compound  symmetry  case  method  result
As2S3  P21/c  (010)-oriented surface, against: water  HSE06, as a correction to r²SCAN+rVV10  ionisation potential at the HSE06 level 6.13 eV; depth of the HSE06 conduction band minimum below the vacuum level 3.62 eV
CoGe  P-62m  -  r2SCAN meta-GGA  G 101 GPa; Young modulus 253 GPa
WB4  P63/mmc  (20-21)-oriented surface  r2SCAN meta-GGA  work function Φ 5.25 eV
GdAgHg7Cd3Te4Se8  P1  (2-10)-oriented surface  r2SCAN meta-GGA  surface energy γ 0.19 J/m²